[r²SCAN+rVV10] amorphous Si74Na26 oxide (remark: a learned potential made the glass): ρ = 2.328 g/cm^3, elastic modulus = 56.0 GPa, average cation CN = 4.30, bond length averaged over all bonds = 1.879 angstrom, E_form = -2.86 eV/atom
[a learned potential] melt-quenched amorphous As₂₀S₁₄.₆Se₅₈.₄Si₇: ρ = 3.669 g/cm^3, number density = 32.61 atoms/nm³, average coordination number Z = 2.343